DFT results

Crystal; System; Functional; Remark; Energy of the most strongly bound state found (relative to the separated reactants) [eV]; Reaction energy (from the most strongly bound state found to the separated products) [eV]
fluorinated α-Al2O3(0001), with 10.2 F per nm²; ligand transfer F* + Zn(CH3)2 → CH3* + ZnF(CH3), which hands CH3 to a top Al atom (originally bonded to 2 O and 2 F), 1.37 nm² cell; RPBE//r2SCAN+rVV10; "not checked against measurements; the starting site has a lower form"; -0.30; 0.84